Calculated properties

1. In2GaAlAs2P2 in Pmm2, +1.5% shear strain between [100] and [010]: HSE06@PBE calculated smallest direct gap 1.624 eV
2. YInN2 in P4/nmm, -1.6% uniaxial strain along [110]: HSE06@PBE calculated smallest direct gap 1.776 eV
3. InGaSeTe in R3m: rev-vdW-DF2 calculated smallest direct gap 0.198 eV
4. beta-K2SO4-type barium orthosilicate, under 8 GPa: GGA-PBEsol calculated smallest direct gap 5.080 eV